Q: What does DFT (PBEsol) give for HfFeIr2Co2AlGa in Pm (2 + 2 superlattice)?
A: The average distance from Ga to its 12 nearest neighbors is 2.731 angstrom and the average distance from Al to its 12 nearest neighbors is 2.726 angstrom.

Q: What does r2SCAN meta-GGA give for Ca2MoSeO8 in No. 13 (2/2 superlattice)?
A: The volume per atom is 12.8 Å3/atom.

Task: estimate the DFT-LDA result for Pd2S in No. 194.
Answer: density of electronic states g(E) within roughly 0.4 eV on either side of the Fermi level 0.538 states/eV per atom

Task: estimate the vdW-DF3-opt2 result for LaCuAuGa2 in No. 119.
Answer: density of electronic states g(E) within roughly 0.4 eV on either side of the Fermi level 0.577 states/eV per atom

Task: estimate the MS-PBEl result for BaSrSb4 in P-1 (2 + 2 superlattice).
Answer: density of electronic states g(E) within roughly 0.4 eV on either side of the Fermi level 0.185 states/eV per atom

Q: What does HSE06 hybrid DFT give for Ti2Ta2NbWCo2 in No. 115 (1/1 superlattice)?
A: The calculated band-gap energy is 0.00 eV.

Task: estimate the vdW-DF result for Co2C in Pnnm (remark: doubtful: it includes the strain energy of another functional's geometry).
Answer: E_form 0.15 eV per atom
In experiments on Co2C (Pnnm), the formation enthalpy is 16.8 kJ/mol (298 K).

Task: estimate the r2SCAN meta-GGA result for ScNiZn in No. 74.
Answer: volume per atom 14.9 Å3/atom